Simulation summary

compound	symmetry	case	method	frequency below which phonons contribute 50% of κ_L in 100 nm grains [1/cm]	frequency below which phonons contribute 90% of κ_L in 100 nm grains [1/cm]
Y4Zr3O12	P1	at 300 K	r²SCAN	71	222